First-principles data

Q: What does PBEsol on HSE06 geometries give for a Rh interstitial (Rh_{i}) in monoclinic HfO2 in No. 14 (charge +2, spin 1/2, about Ci symmetry)?
A: The sum of Hf atomic spin populations is 0.01 electrons, the sum of O atomic spin populations is 0.28 electrons and the sum of Rh atomic spin populations is 0.72 electrons.

Task: estimate the RPBE//r2SCAN+rVV10 result for the reaction Hf* + 4 F* + 2 pyridine(g) → Hf vacancy + HfF4(py)2(g) (py = pyridine) at a top Hf atom (originally bonded to 6 F) on amorphous form of HfOF2 (1.39 nm² cell) (remark: not checked against measurements; one site of one small amorphous model).
Answer: overall reaction energy per atom removed -0.41 eV

Task: estimate the RPBE//rev-vdW-DF2 result for the reaction SiH3N(CH3)2* → N(CH3)2* + SiH3* on Si-terminated tetragonal MoSi2(112) precovered with 5.6 I per nm² (1.24 nm² cell) (remark: the surface itself rearranges; the layer rearranges into a higher form than its reference, and a lower one may exist; the search may have missed a lower arrangement of the layer).
Answer: E_a,app (from the gas-phase reactant) 3.18 eV and change in transition-state energy from the clean surface, with both energies relative to the gas 2.99 eV

Q: What does r2SCAN ΔSCF give for O on N's site next to O on N's site in h-BN in P63/mmc (at the measured lattice, charge 0, atom: O with 2 B at 1.36 to 1.40 Å, part of the defect) (remark: such values missed their lab check)?
A: The O 1s core-level shift with respect to O_N in the +1 charge state is -4.19 eV, the initial-state O 1s binding-energy shift with respect to the O_N defect with charge +1 is -4.14 eV and the core-hole screening contribution to the O 1s binding-energy shift with respect to substitutional O_N with charge +1 is -0.05 eV.